We ran hybrid DFT (HSE06) on tetragonal Cu₂ZnTiS₄ (space group I4̄2m, tetragonal) and found that its electronic permittivity is 7.84, its refractive index is 2.80, its birefringence is 0.139, its reflectance below the gap is 0.224 and its electronic polarisability is 25.0 Å³ per formula unit.

When orthorhombic YAlTiO₅ (space group Pbam, orthorhombic) is calculated with hybrid DFT (HSE06), the electronic permittivity is 3.96, the refractive index is 1.99, the birefringence is 0.059, the reflectance below the gap is 0.110 and the electronic polarisability is 10.4 Å³ per formula unit.